With PBEsol, we obtain for randomly placed interstitial N atoms in Ti [P63/mmc] (3.1 per 100 lattice sites) a root-mean-square displacement of the atoms from their lattice sites of 0.02 Å, a largest principal strain against the perfect crystal at equal volume (in any cell, uncertain by up to 2 points) of 0.3 % and a mean number of Ti neighbors of an interstitial of 6.

Calculations on nickel atoms randomly occupying silicon lattice sites in NiSi2 (nickel disilicide) [Fm-3m] (18% of Si sites, equivalent to 12.1 per 100 total lattice sites) with PBEsol yield a root-mean-square displacement of the atoms from their lattice sites of 0.16 Å and a largest principal strain against the perfect crystal at equal volume (in any cell, uncertain by up to 2 points) of 0.7 %.